Computed values

1. Sr2TaVO6 (space group #14): r2SCAN+U Weiss constant θ -34 K
2. CuAu-ordered copper aluminum sulfide: r2SCAN shifted to the HSE06 gap direct-transition absorption onset at α = 1 × 10⁴ cm⁻¹ 2.90 eV, calculated optical absorption onset relative to Eg 0.13 eV, direct-transition absorption onset at α = 10 × 10⁴ cm⁻¹ 4.20 eV, direct-transition absorption coefficient α(589 nm) 0.00 per μm, ideal solar cell efficiency η (thickness L = 0.5 μm, direct absorption) 5.3 %